Hg6SSe4Te (space group P3m1) / HSE / computed band gap 0.00 eV
zinc selenide (ZnSe) (space group P4/nmm), biaxially strained by +1.5% in the (001) plane / HSE06+D3(BJ) / computed band gap 2.37 eV [experiment: unstrained ZnSe (F-43m): band gap = 2.7 eV (bulk)]
SnGe2N4 (space group R3m) / mBJ / computed band gap 1.80 eV
SrCaRu2O6 (space group Amm2), -1% uniaxial strain along [010] / GGA-PBE / computed band gap 0.00 eV
MgSn3Zn2O6 (space group Pm) / revPBE+D3(BJ) / computed band gap 1.47 eV
calcite-type vanadium borate (space group R-3c) / PBE+U / computed band gap 2.52 eV
TiMo2N3 (space group P-3m1), +2.25% [0001]/[11-20] shear strain / GGA-PBE / computed band gap 0.00 eV
Pt2SSe3, sheet / r2SCAN+rVV10 / computed band gap 1.68 eV